DFT results

We ran r²SCAN on monoclinic Ni3Y2Si2 in C2/m, No. 12 and found that its real relative permittivity (n² − k²) at 633 nm is -2.3 and its imaginary permittivity ε″ at 633 nm is 17. We ran r²SCAN on tetragonal BiLaO4 in I41/a, No. 88 and found that its electron DOS mass m_de is 0.50 m_0, its effective conduction band density of states (300 K) is 8.8e+18 cm⁻³, its energy distance from the lowest conduction band to the next is 1.21 eV, its effective mass of a hole (m*_h) is 4.3 m_0, its density of states effective mass of holes is 11 m_0 and its valence-band effective DOS at 300 K is 9.1e+20 cm⁻³. We ran r²SCAN on orthorhombic Ag2BaSiO4 in I222, No. 23 and found that its K_0 is 92 GPa. When tetragonal InCaSr2N in P4/mmm, No. 123 is calculated with r2SCAN+rVV10, the free-carrier plasma energy without interband screening is 1.92 eV, the lowest of the three principal unscreened plasma energies is 0.77 eV, the lowest volume plasmon energy E_p is 6.72 eV, the solar-weighted absorptance of an optically thick sample is 65 %, the T_lum (film thickness 10 nm) is 55 % and the width of the photon-energy range with hyperbolic dispersion is 0.00 eV. When IrAl6Si2 in P-62m is calculated with r²SCAN, the electronic DOS at the Fermi energy is 0.17 per eV per atom. We ran r2SCAN with spin–orbit coupling on cubic Cr4CdMgSe8 in F-43m, No. 216 and found that its spin-only magnetisation is 0.45 T. When monoclinic Ac2ErHoO6 in P21/c, No. 14 is calculated with r²SCAN, the m*_h,a is 2.2 m_0, the effective mass of holes in the b direction is 4.0 m_0 and the hole effective mass perpendicular to the ab plane is 4.8 m_0. We ran r2SCAN+rVV10 on Y3BiS6 in R-3 and found that its mean atomic volume is 26 Å³/atom. We ran HSE on Cs2KIn3F12 in R-3m and found that its computed smallest direct band-gap energy E_g,dir is 6.76 eV and its computed band gap in the presence of spin-orbit coupling is 6.76 eV. We ran r2SCAN+rVV10 on Cs2SBr4 in I4/mmm and found that its computed smallest direct band-gap energy E_g,dir is 2.13 eV. We ran r²SCAN on orthorhombic Sn2GaIn9 in Pmmm, No. 47 and found that its mean atomic volume is 26 Å³/atom. We ran r2SCAN+U on KTi3Si2O(PO4)6 in P-31c and found that its B is 51.1 GPa.